DFT results

At the r²SCAN+rVV10 level, Sr3Sn2Se5 [P-1] shows a volume per atom of 29.7 Å3/atom.

According to the study of a defect (r²SCAN, against HSE06's band edges), a Ru interstitial in ZnHfSiO4F2 [Pna21] has a defect formation energy at mid-gap under the most favorable growth conditions of 4.75 eV and an energy to form the interstitial from its elemental reservoir at a mid-gap Fermi level of 4.75 eV.

At the r²SCAN+D4 level, NdSiC6 [P6/mmm] shows a ΔH_f of -0.17 eV per atom.

At the r2SCAN level, Ag8ZnGa7O16 [R-3m] shows a calculated band gap E_g of 0.00 eV.

At the r2SCAN level, Be26GeS27 [F-43m] shows a ΔH_f of -1.14 eV per atom.

At the r²SCAN+rVV10 level, a (100) slab of thallium tungstate (Tl2WO4) [P-1] shows a surface energy σ of 0.27 J m⁻².

According to the study of doping limits (r²SCAN, against HSE06's band edges), CaAu2HfO4 [P2/m] has a p-type Fermi level limit above E_v of -0.43 eV and an n-type doping limit below the CBM of 2.38 eV.

According to r2SCAN, Rb2GeO3 [Cmc21] has a shear modulus of 13 GPa and a Young modulus of 35 GPa.

At the DD-RSH-CAM with spin-orbit coupling level, LiSrGaN2 [P-1] shows a calculated band gap E_g of 3.35 eV.

According to r2SCAN, TlRh2O4 [R-3m] has a calculated band gap E_g of 0.00 eV.

At the r2SCAN level, Sc2SiTe(010) [Cmcm] shows a surface energy σ of 0.10 J m⁻².

At the r2SCAN level, MgSc2O4 [Cmcm] shows a volume per atom of 10.9 Å3/atom.

According to r2SCAN, Nb6Tc7Al(14-50) [R-3] has a WF of 4.52 eV.

According to r²SCAN+D4, molybdenum ditelluride (MoTe2) [P21/m] has a calculated band gap E_g of 0.00 eV. In experiments on MoTe2 (1T', P21/m), the optical gap is 0.06 eV (monolayer, mechanically exfoliated, approximate, FTIR absorption).

At the r2SCAN level, a (10-12) slab of chromium dinitride (CrN2) [P63/mmc] (spin-paired calculation) shows a surface energy σ of 2.67 J m⁻².

At the HSE06 level, Zn4PSeSCl [Pmmn] shows a magnetization M of 0.00 Bohr magnetons per atom.

At the r²SCAN+rVV10 level, AuGaTe2 [P-4m2] shows a magnetization M of 0.00 Bohr magnetons per atom.

According to HSE06, ZnAu2O4 [I41/amd] has a calculated band gap E_g of 2.48 eV.

According to r²SCAN with the RPA's correction, a neutral N-site vacancy in calcium nitride (Ca3N2) [R-3c] has a RPA-corrected nitrogen vacancy formation energy of 2.31 eV.

According to r²SCAN+rVV10, the (210) surface of BSCl [Pnma] has a surface energy σ of 0.22 J m⁻².

According to HSE06+D3, BaIn2SiSe2S4 [P1] has a volume per atom of 25.0 Å3/atom.

At the r²SCAN+rVV10 level, AgAl(NH3)F4 [P21] shows a density ρ of 3.95 g cm⁻³, a decomposition energy (negative if stable) of 103 meV/atom and a cohesive energy per atom of 4.22 eV per atom.

At the r²SCAN+rVV10 level, vanadium(III) bromide (VBr3) [Fddd] shows a largest local moment of 1.82 μB, a saturation magnetization of 0.00 T and a lowest energy among non-FM spin configurations, referenced to FM of -112 meV per magnetic atom.

According to r2SCAN, Fe2GaTe [P-62m] has a density ρ of 6.22 g cm⁻³, a decomposition energy (negative if stable) of 362 meV/atom, a cohesive energy per atom of 3.47 eV per atom and a DOS(E_F) of 0.39 per eV per atom.